Calculated properties

Q: What does r2SCAN+DMFT at 600 K with a fixed double counting, paramagnetic give for antiperovskite Mn₃GaC (space group Pm-3m, No. 221) (double counting: fixed, bands: r2scan, kelvin: 600)?
A: The DMFT spectral gap in the paramagnetic state is 0.0 eV, the largest long-lived local moment along one axis in paramagnetic DMFT is 1.12 Bohr magnetons and the largest instantaneous local magnetic moment along one axis from DMFT is 2.19 Bohr magnetons.